Calculated properties

r²SCAN predicts that Ba$_{2}$SrAg (#99) has a N_5d(E$_{F}$) of Ba in states/(eV·Ba atom) of 0.58, a N_4d(E$_{F}$) of Sr in states/(eV·Sr atom) of 0.56 and a N_4d(E$_{F}$) of Ag in states/(eV·Ag atom) of 0.021. r²SCAN predicts that Ba$_{2}$Sr$_{3}$Mg$_{2}$ (#65) has a N_5d(E$_{F}$) of Ba in states/(eV·Ba atom) of 0.79 and a N_4d(E$_{F}$) of Sr in states/(eV·Sr atom) of 0.70. r²SCAN predicts that Sr$_{4}$ZnAl (#123) has a N_4d(E$_{F}$) of Sr in states/(eV·Sr atom) of 0.51, a N_3d(E$_{F}$) of Zn in states/(eV·Zn atom) of 0.005 and a N_3p(E$_{F}$) of Al in states/(eV·Al atom) of 0.48. r²SCAN predicts that RbMnOSe (Pmmn) has a N_3d(E$_{F}$) of Mn in states/(eV·Mn atom) of 0.16, a N_2p(E$_{F}$) of O in states/(eV·O atom) of 0.11 and a N_4p(E$_{F}$) of Se in states/(eV·Se atom) of 0.16. r²SCAN gives Cr$_{3}$Ni$_{13}$ (#38) a N_3d(E$_{F}$) of Cr in states/(eV·Cr atom) of 0.94 and a N_3d(E$_{F}$) of Ni in states/(eV·Ni atom) of 1.05. r²SCAN gives Mn$_{6}$AlGe (#123) a N_3d(E$_{F}$) of Mn in states/(eV·Mn atom) of 0.53, a N_3p(E$_{F}$) of Al in states/(eV·Al atom) of 0.15, a N_4s(E$_{F}$) of Ge in states/(eV·Ge atom) of 0.001 and a N_4p(E$_{F}$) of Ge in states/(eV·Ge atom) of 0.10. r2SCAN+rVV10 gives Ba$_{7}$LaRh$_{3}$ (#160) a N_5d(E$_{F}$) of Ba in states/(eV·Ba atom) of 0.52, a N_5d(E$_{F}$) of La in states/(eV·La atom) of 0.52, a N_4f(E$_{F}$) of La in states/(eV·La atom) of 0.017 and a N_4d(E$_{F}$) of Rh in states/(eV·Rh atom) of 0.087. r2SCAN+rVV10 predicts that SrF (P4/nmm) has a N_4d(E$_{F}$) of Sr in states/(eV·Sr atom) of 0.31 and a N_2p(E$_{F}$) of F in states/(eV·F atom) of 0.011.